Computed values

When Hf substituting for Pd in PdSe2 [Pa-3] (1 in 8) is calculated with PBEsol, the D(E) averaged from about 0.4 eV below to about 0.4 eV above E_F is 0.626 states/eV per atom.

We ran PBEsol on a neutral H interstitial in Co2AuTe4 [I41/amd] (28-atom cell) and found that its D(E) averaged from about 0.4 eV below to about 0.4 eV above E_F is 0.410 states/eV per atom.